r2SCAN+rVV10 gives Cs2IrInH6 in Fm-3m, no. 225 a formation energy from the elements of -0.26 eV/atom.
r2SCAN gives Ca4AgSi4 in Immm, no. 71 a theoretical electronic band gap of 0.00 eV.
r2SCAN+rVV10 predicts that PdTe3Se2 in P-3m1, no. 164 has a solar-weighted absorptance of a planar surface of 30 %, a −ε1/ε2 at 633 nm of 0.54, a reflectivity R(λ = 633 nm) of 72 %, a T_vis (daylight, 10 nm thick film) of 15 %, a reflectance difference between polarizations at 633 nm of 1 points and an average interband ε2 from 800 to 2500 nm of 63.7.
r2SCAN gives BaPdAg3 in I4mm, no. 107 a formation energy from the elements of -0.23 eV/atom.
a fit to the RPA's screening (on r2SCAN's bands) gives colquiriite LiCaAlF6 an inverse screening length μ of 1.48 Å⁻¹.
PBEsol gives SrNi4Ga in P-6m2, no. 187 a net magnetic moment μ of 0.00 Bohr magnetons per atom.
PBEsol, with HSE06's band energies gives hexagonal La2O3 (carriers: both) a relative contribution of acoustic phonons to the resistivity for conduction electrons, to the nearest 5 per cent of 0.0 %, a DOS effective mass m*d of electrons with HSE06 band energies of 1.90 m₀, a μp along the axis of maximum hole mobility, from full matrix elements of 6 cm² V⁻¹ s⁻¹, a basal-plane hole mobility (tetragonal, trigonal or hexagonal crystal) of 2 cm² V⁻¹ s⁻¹, a mobility of holes in the c direction for tetragonal, trigonal or hexagonal symmetry of 6 cm² V⁻¹ s⁻¹ and a p-type weighted mobility μp(md*/m0)^(3/2) of 91 cm² V⁻¹ s⁻¹.
r2SCAN gives Ca2CoGa4Ge2 in I4/mmm, no. 139 a volume of 18.9 A^3/atom.